{"compound": "TiC", "space_group": "Fm-3m", "system": "interstitial Au", "method": "PBEsol on r2SCAN geometries", "remark": "not checked against measurements; it pushes an atom of C off its site", "dissolution energy of Au, referenced to bulk Au [eV]": 7.41}
{"compound": "AuAl2", "space_group": "No. 225", "system": "one O atom captured by the Al monovacancy, O adjacent to 3 Al, after one lattice Au hops into the Al vacancy, counting the cost of creating the vacancy, H2O as O source with H2 evolved, pure Al as sink for the removed atom", "method": "PBEsol on rescaled r2SCAN geometries", "remark": "not checked against measurements", "E_sol (no ZPE) [eV]": 1.77, "solution energy including r2SCAN zero-point energy [eV]": 1.54}